Calculated properties

Task: estimate the r2SCAN+rVV10 result for Al in place of Hf at the 180° domain wall on (010) in polar orthorhombic (Pca21) HfO2 (with the tetragonal pattern reversed and the polar layers in register, which is locally Pbca, at -2% biaxial strain across the polar axis, charge -1, defect at (0, 0, 0) of the non-polar parent's cell, one defect per 52 Å² of wall).
Answer: shortest bond length of Al at its most favorable position at the domain wall 1.84 Å, net atomic charge of Al from Bader analysis, most stable site at the DW 2.59 e, minimum bond length at Al in the domain where the defect is lowest in energy 1.84 Å and q_Bader(Al) in the preferred domain 2.59 e

Q: What does r2SCAN+rVV10 give for Al substituting for Hf at the 180° domain wall on (010) in ferroelectric orthorhombic (Pca2_1) Hf0.5Zr0.5O2 (with the tetragonal pattern kept and the polar layers in register, cations ordered in planes that alternate along c, charge -1, defect at (0, 0, 0) of the non-polar parent's cell, one defect per 53 Å² of wall)?
A: The shortest bond length of Al at its most favorable position at the domain wall is 1.83 Å, the net atomic charge of Al from Bader analysis, most stable site at the DW is 2.58 e, the minimum bond length at Al in the domain where the defect is lowest in energy is 1.89 Å and the q_Bader(Al) in the preferred domain is 2.60 e.

Task: estimate the r2SCAN+rVV10 result for substitutional Al on the Ga site at the 180° domain wall lying in the (10-10) plane of wurtzite GaN (the zigzag inversion boundary IDB*, charge 0, one defect per 99 Å² of wall).
Answer: shortest bond length of Al at its most favorable position at the domain wall 1.87 Å, net atomic charge of Al from Bader analysis, most stable site at the DW 2.50 e, minimum bond length at Al in the domain where the defect is lowest in energy 1.89 Å and q_Bader(Al) in the preferred domain 2.50 e